Simulation summary

Task: estimate the PBEsol on HSE06 geometries result for interstitial H (charge -1; 5.1 Å into the amorphous SiO2 from the interface; nearest its centre are H at 0.0 Å, Si at 1.5 Å and O at 2.3 Å) in a stack of SiO2/Si(001) (biaxial strain: 1.5%, compressive) (remark: atoms' shifts narrowly missed their lab check; one small model of the interface).
Answer: initial-state Si 2p binding-energy shift caused by the defect (one atom 3.2 Å from the defect's centre) -1.06 eV and initial-state Si 2p binding-energy shift caused by the defect (one atom 3.3 Å from the defect's centre) -0.60 eV